DFT results

[r²SCAN + T-matrix and Boltzmann transport] zinc-blende aluminum phosphide, tin dopant on a phosphorus site (Sn_P), charge +1, 2 unpaired electrons, no free-carrier scattering, 1e20 defects/cm³ (remark: this method missed its lab check on dopants that give free carriers; the defect's scattering is probably a little low; leaves out scattering by the defect's spin or reorientation; rough, as its electronic state depends on the k-points): mode-averaged phonon-defect scattering rate at ν = 1 THz = 5.1 ns⁻¹, mode-averaged phonon-defect scattering rate at ν = 1.5 THz = 240 ns⁻¹, mode-averaged phonon-defect scattering rate at ν = 2 THz = 230 ns⁻¹, mode-averaged phonon-defect scattering rate at ν = 3 THz = 180 ns⁻¹, mode-averaged phonon-defect scattering rate at ν = 4 THz = 150 ns⁻¹, mode-averaged phonon-defect scattering rate at ν = 6 THz = 160 ns⁻¹
[r²SCAN + T-matrix and Boltzmann transport] 4H-silicon carbide [P6₃mc, hexagonal], lanthanum dopant on a carbon site (La_C), 4H polytype, hexagonal (h) C site, charge +3, La relaxed off the site, no free-carrier scattering, 1e20 defects/cm³ (remark: this method missed its lab check on dopants that give free carriers; the defect's scattering is probably a little low): mode-averaged phonon-defect scattering rate at ν = 2 THz = 6.3 ns⁻¹, mode-averaged phonon-defect scattering rate at ν = 3 THz = 590 ns⁻¹, mode-averaged phonon-defect scattering rate at ν = 4 THz = 270 ns⁻¹, mode-averaged phonon-defect scattering rate at ν = 6 THz = 120 ns⁻¹, mode-averaged phonon-defect scattering rate at ν = 8 THz = 230 ns⁻¹, mode-averaged phonon-defect scattering rate at ν = 12 THz = 200 ns⁻¹
[r²SCAN + T-matrix and Boltzmann transport] beta-gallium(III) oxide, molybdenum dopant on a gallium site (Mo_Ga), tetrahedral Ga site, charge +1, 2 unpaired electrons, no free-carrier scattering, 1e20 defects/cm³ (remark: this method missed its lab check on dopants that give free carriers; the defect's scattering is probably a little low; leaves out scattering by the defect's spin or reorientation; the longest shear waves are probably too slow): mode-averaged phonon-defect scattering rate at ν = 1 THz = 2.5 ns⁻¹
[HSE06 (partly with r²SCAN force constants) + T-matrix and Boltzmann transport] indium gallium zinc oxide (ZnInGaO₄) [R3m, rhombohedral], fluorine interstitial defect (Fᵢ), ordered model, charge -1, no free-carrier scattering, 1e20 defects/cm³ (remark: the same calculation in r2SCAN missed its lab check on dopants that give free carriers; the defect's scattering is probably a little low; the real, disordered material conducts heat much less well): mode-averaged phonon-defect scattering rate at ν = 1 THz = 0.47 ns⁻¹, mode-averaged phonon-defect scattering rate at ν = 1.5 THz = 2.9 ns⁻¹
[r²SCAN + T-matrix and Boltzmann transport] diamond (carbon), magnesium substitutional (Mg_C), neutral, 2 unpaired electrons, 1e20 defects/cm³ (remark: this method missed its lab check; leaves out scattering by the defect's spin or reorientation; rough, as its spin state depends on the k-points; rough, as a distortion around the defect is nearly unstable; sensitive to a small gap between the defect's levels): mode-averaged phonon-defect scattering rate at ν = 4 THz = 380 ns⁻¹, mode-averaged phonon-defect scattering rate at ν = 6 THz = 31 ns⁻¹, mode-averaged phonon-defect scattering rate at ν = 8 THz = 230 ns⁻¹, mode-averaged phonon-defect scattering rate at ν = 12 THz = 280 ns⁻¹, mode-averaged phonon-defect scattering rate at ν = 16 THz = 240 ns⁻¹, mode-averaged phonon-defect scattering rate at ν = 24 THz = 170 ns⁻¹
[r²SCAN + T-matrix and Boltzmann transport] zinc-blende boron arsenide, nickel dopant on a boron site (Ni_B), charge +1, no free-carrier scattering, 1e20 defects/cm³ (remark: this method missed its lab check on dopants that give free carriers; rough, as its electronic state depends on the k-points): mode-averaged phonon-defect scattering rate at ν = 1.5 THz = 6.5 ns⁻¹, mode-averaged phonon-defect scattering rate at ν = 2 THz = 42 ns⁻¹, mode-averaged phonon-defect scattering rate at ν = 3 THz = 240 ns⁻¹, mode-averaged phonon-defect scattering rate at ν = 4 THz = 160 ns⁻¹, mode-averaged phonon-defect scattering rate at ν = 6 THz = 79 ns⁻¹, mode-averaged phonon-defect scattering rate at ν = 8 THz = 84 ns⁻¹
[r²SCAN + T-matrix and Boltzmann transport] B4 zinc oxide, nitrogen dopant on an oxygen site (N_O), neutral, 1 unpaired electron, 1e20 defects/cm³ (remark: this method missed its lab check; leaves out scattering by the defect's spin or reorientation; the change in the bonds probably reaches beyond the atoms calculated; the longest shear waves are probably too slow): mode-averaged phonon-defect scattering rate at ν = 0.5 THz = 0.049 ns⁻¹, mode-averaged phonon-defect scattering rate at ν = 1 THz = 0.56 ns⁻¹
[r²SCAN + T-matrix and Boltzmann transport] wurtzite aluminum nitride [P6₃mc, hexagonal], iron dopant on an aluminum site (Fe_Al), charge +2, 3 unpaired electrons, no free-carrier scattering, 1e20 defects/cm³ (remark: this method missed its lab check on dopants that give free carriers; the defect's scattering is probably a little low; leaves out scattering by the defect's spin or reorientation; rough, as its electronic state depends on the k-points; the force constants are rough): mode-averaged phonon-defect scattering rate at ν = 2 THz = 2.6 ns⁻¹, mode-averaged phonon-defect scattering rate at ν = 3 THz = 17 ns⁻¹, mode-averaged phonon-defect scattering rate at ν = 4 THz = 68 ns⁻¹, mode-averaged phonon-defect scattering rate at ν = 6 THz = 190 ns⁻¹, mode-averaged phonon-defect scattering rate at ν = 8 THz = 120 ns⁻¹, mode-averaged phonon-defect scattering rate at ν = 12 THz = 180 ns⁻¹
[r²SCAN + T-matrix and Boltzmann transport] monoclinic HfO2 [P21/c], Au on Hf's site, charge -3, Au relaxed off the site, like an interstitial beside a vacancy, no free-carrier scattering, 1e20 defects/cm³ (remark: this method missed its lab check on dopants that give free carriers; the defect's scattering is probably a little low; the host's anharmonic force constants fit less well than usual): mode-averaged phonon-defect scattering rate at ν = 1.5 THz = 85 ns⁻¹, mode-averaged phonon-defect scattering rate at ν = 2 THz = 150 ns⁻¹, mode-averaged phonon-defect scattering rate at ν = 3 THz = 120 ns⁻¹, mode-averaged phonon-defect scattering rate at ν = 4 THz = 110 ns⁻¹, mode-averaged phonon-defect scattering rate at ν = 6 THz = 140 ns⁻¹, mode-averaged phonon-defect scattering rate at ν = 8 THz = 160 ns⁻¹
[r²SCAN + T-matrix and Boltzmann transport] zinc-blende Ge₀.₅Si₀.₅, platinum interstitial defect (Ptᵢ), ordered model, neutral, 1e20 defects/cm³ (remark: this method missed its lab check; the real, disordered material conducts heat much less well; rough, as an atom is too loosely held to be harmonic): mode-averaged phonon-defect scattering rate at ν = 0.5 THz = 0.098 ns⁻¹, mode-averaged phonon-defect scattering rate at ν = 1 THz = 150 ns⁻¹, mode-averaged phonon-defect scattering rate at ν = 1.5 THz = 56 ns⁻¹, mode-averaged phonon-defect scattering rate at ν = 2 THz = 130 ns⁻¹, mode-averaged phonon-defect scattering rate at ν = 3 THz = 87 ns⁻¹, mode-averaged phonon-defect scattering rate at ν = 4 THz = 110 ns⁻¹
[PBEsol (partly with r²SCAN force constants) + T-matrix and Boltzmann transport] rutile tin dioxide [P4₂/mnm, tetragonal], chromium dopant on a tin site (Cr_Sn), neutral, 2 unpaired electrons, 1e20 defects/cm³ (remark: the same calculation in r2SCAN missed its lab check; leaves out scattering by the defect's spin or reorientation; sensitive to a small gap between the defect's levels): mode-averaged phonon-defect scattering rate at ν = 1.5 THz = 0.94 ns⁻¹, mode-averaged phonon-defect scattering rate at ν = 2 THz = 3.0 ns⁻¹, mode-averaged phonon-defect scattering rate at ν = 3 THz = 23 ns⁻¹, mode-averaged phonon-defect scattering rate at ν = 4 THz = 47 ns⁻¹, mode-averaged phonon-defect scattering rate at ν = 6 THz = 73 ns⁻¹, mode-averaged phonon-defect scattering rate at ν = 8 THz = 140 ns⁻¹
[PBEsol (partly with r²SCAN force constants) + T-matrix and Boltzmann transport] zinc-blende gallium antimonide [F-43m, cubic], tin dopant on an antimony site (Sn_Sb), charge -1, no free-carrier scattering, 1e20 defects/cm³ (remark: the same calculation in r2SCAN missed its lab check on dopants that give free carriers; the defect's scattering is probably a little low; the host's gap nearly or wholly closes in this functional): mode-averaged phonon-defect scattering rate at ν = 0.5 THz = 0.0099 ns⁻¹, mode-averaged phonon-defect scattering rate at ν = 1 THz = 0.37 ns⁻¹, mode-averaged phonon-defect scattering rate at ν = 1.5 THz = 18 ns⁻¹, mode-averaged phonon-defect scattering rate at ν = 2 THz = 10 ns⁻¹, mode-averaged phonon-defect scattering rate at ν = 3 THz = 0.34 ns⁻¹